Calculated properties

VSnF₄ (C2/m, monoclinic) was studied in r2SCAN+U+rVV10, where its E_f equals -2.61 eV per atom.

Within r2SCAN+rVV10, NiMnTiHfSi₂ (P2₁/m, monoclinic) is found to have a theoretical energy band gap of 0.00 eV.

Within DFT-r2SCAN, Fe₅Nb₄Ge₃ (C2/m, monoclinic) is found to have an E_f of -0.26 eV per atom.

Pd₂V (Pnma, orthorhombic) was studied in DFT-r2SCAN, where its density equals 9.99 g cm⁻³, its energy relative to competing phases equals 35 meV atom⁻¹, its atomisation energy per atom equals 4.57 eV per atom and its density of states at the Fermi energy equals 0.79 per eV per atom.